* F on O's site in amorphous In-Zn oxide (In:Zn = 5:1), at an O site originally bonded to Zn at 1.93 Å, In at 2.10 Å, In at 2.14 Å, Fermi level at the conduction band minimum, against ½F2 and ½O2: r²SCAN (remark: a learned potential made the glass; not checked against measurements; one site in one model; the ion has left its site, so it's more like an interstitial near a neutral vacancy; in a larger cell the conduction band may take its electrons; includes a lasting rearrangement of the glass) E_f (q = -1) 0.63 eV
* amorphous indium gallium zinc oxide with an atomic ratio of In:Ga:Zn = 4:2:3, O atom (bonded to 3 In and 1 Zn; 2.63 Å from the defect) at interstitial H (charge -1; as H on metal; nearest metals In at 1.9 Å, In at 1.9 Å, Ga at 2.8 Å, Ga at 2.9 Å and In at 3.2 Å): LAK on r2SCAN geometries (remark: such values missed their lab check; a learned potential made the glass; usually not the lowest form at this charge) NQCC C_Q for ¹⁷O -1.62 MHz
* CF2 adsorbed on bare Ir(111), coverage 0.98 per nm², intact: rev-vdW-DF2 (remark: the same calculation in r2SCAN+rVV10 missed its lab check) adsorption energy E_ads (negative = exothermic) -2.67 eV
* amorphous In-Ga mixed oxide with a molar In-to-Ga ratio of 1:1, Ga atom (neighbours O at 1.82, 1.83 and 1.90 Å; H at 1.62 Å; nearest metal Ga at 3.15 Å; 1.62 Å from the defect) at an O vacancy holding one H (charge +1; as H on metal; the missing O was bonded to 1 In and 2 Ga; nearest metals Ga at 1.7 Å, In at 2.2 Å, Ga at 2.8 Å, In at 3.4 Å and Ga at 3.6 Å): r2SCAN ΔSCF (remark: not checked against measurements; a learned potential made the glass; includes a lasting rearrangement of the glass; without the cell's charged background, about 0.2 eV higher per unit of positive charge) Ga 2p chemical shift in binding energy, referenced to the average of all Ga sites in the defect-free film 0.14 eV
* Hf0.5Zr0.5O2 (polar orthorhombic Pca2₁) doped with La on 6.25% of the cation sublattice and charge-balanced by vacancies on 1.56% of O sites, stress-free, one quasi-random Hf15Zr15La2O63 cell, lowest unconstrained path found for polarization reversal in 32 formula units: r2SCAN+rVV10 (remark: not checked against measurements) energy barrier for polarization reversal 39.6 meV per formula unit
* clean β-Si3N4(0001) slab, Ga atom (bonded to 3 N of the surface) of reacted GaMe3 (split into Ga (on N) and 3 × CH3 (on Si)), coverage 0.67 per nm²: r2SCAN+rVV10 (remark: the surface is metastable, as it has a lower form; other products may be lower) Ga–N(surf) bond length 1.93 Å, vertical offset Δz from the highest non-H atom of the pre-adsorption surface -0.4 Å
* Si0.5Ge0.5(100)-(2×1), with one H on each dimer atom, N atom (in C6H18HfN3; bonded to 2 C and Hf; one of 3 alike) of the adsorbed product of the step Si-H* + Hf(NMe2)4 → Si-Hf(NMe2)3* + HNMe2, coverage 0.82 per nm²: HSE06 ΔSCF on r2SCAN+rVV10 geometries (remark: not checked against measurements; one random arrangement of the alloy; the product may have lower forms) N 1s XPS peak shift in binding energy, with N bonded to 2 C and one Hf in vapor-phase Hf(NMe2)4 set to zero -0.14 eV
* Cp adsorbed on Ni/Si-terminated NiSi(010) (axes b < a < c): optB88-vdW//rev-vdW-DF2 (remark: the same calculation in rev-vdW-DF2 missed its lab check) formation energy relative to CH4(g) and H2(g) 4.25 eV
* HfF4 (100) surface, reaction Hf* + 4 F* + 4 SiBr4(g) → Hf vacancy + HfBr4(g) + 4 SiFBr3(g) at a top Hf atom (originally bonded to 6 F), 1.52 nm² cell: rev-vdW-DF2//r2SCAN+rVV10 (remark: r2SCAN+rVV10 missed its lab check on which materials etch) overall reaction energy per atom removed 1.64 eV
* bare amorphous InGaZnO4, C atom (bonded to H, 2 C and Co; one of 5 alike) of intact adsorbed CoCp(CO)2, coverage 0.86 per nm²: PBEsol ΔSCF on r2SCAN+rVV10 geometries (remark: not checked against measurements; one small patch, and a learned potential made the glass; a bond of the surface opens) core-level C 1s binding-energy shift (relative to C bonded to H, 2 C and Co in gaseous CoCp(CO)2) -0.29 eV
* gas-phase dissociation Al(OEt)2 → Al(OEt) + OEt: ωB97M-V//ωB97X-D3(BJ) (remark: not checked against measurements; a structure keeps a stray imaginary mode) energy required to break the bond at T = 0 K 2.45 eV
* an N dangling bond (backed by two Si and one Ga) near the interface of Si3N4 on the polar faces of GaN, 1.3 Å into the amorphous Si3N4 from interface 1, the Ga face, (0001), of GaN against Si3N4, total charge 0, reaction: N-H + H′2 → N-H′ + HH′: r2SCAN+rVV10 (remark: one path at one site in one model; an end point may not be fully relaxed; more than one step, with one saddle converged; not checked against measurements) saddle-point energy measured from the neutral passivated site and a gas-phase H2 molecule at infinite separation 2.25 eV
* gas-phase dissociative ionization e⁻ + ZnEt2(NHMe2) → ZnEt(NHMe2) + C2H5⁺ + 2 e⁻: PBE0-D3(BJ)//ωB97X-D3(BJ) (remark: not checked against measurements) thermochemical threshold at 0 K 10.92 eV
* one Li atom on a free-standing 1H-WS2 monolayer with an S tetravacancy, two adjacent sites vacant in both the top and bottom faces, where it lands, in a periodic sheet of 77 atoms: HSE06+rVV10 on r2SCAN+rVV10 geometries absolute HOMO level on the vacuum scale, atom side -5.34 eV, LUMO energy relative to the vacuum level on the atom's side -4.41 eV
* gas-phase dissociation Et2S2⁺ → CH3CHSSCH2CH3⁺ + H, parent molecule: diethyl disulfide: ωB97M-V//ωB97X-D3(BJ) (remark: not checked against measurements) E_diss at 0 K 2.58 eV
* HfF(NH3)⁻(g) → Hf(NH3)(g) + F⁻(g): ωB97M-V//ωB97X-D3(BJ) (remark: not checked against measurements; a ground state's spin is unsure; more diffuse functions might bind the anion more) E_diss at 0 K 3.88 eV